La3Al [Pmmn, no. 59] was studied in DFT-r2SCAN, where its enthalpy of formation equals -0.2 eV/atom.

Within HSEsol, SrCuScSe3 [P2_1/m, no. 11] is found to have an enthalpy of formation of -1.7 eV/atom.

Within r2SCAN+rVV10, LiMnBi [P4/nmm, no. 129] is found to have an enthalpy of formation of -0.3 eV/atom.

Tl2HgTe4 [I-4, no. 82] was studied in r2SCAN+rVV10, where its enthalpy of formation equals -0.1 eV/atom.

Within rev-vdW-DF2, AgAuBr4 [P2_1/c, no. 14] is found to have an enthalpy of formation of -0.2 eV/atom.

Within DFT-r2SCAN, EuCdPH [R-3m] is found to have an enthalpy of formation of -0.7 eV/atom.

Within DFT-r2SCAN, KInAt4 [I222, no. 23] is found to have an enthalpy of formation of -0.8 eV/atom.

cubic perovskite CsCaCl3 [Pm-3m] was studied in DFT-r2SCAN, where its enthalpy of formation equals -2.6 eV/atom.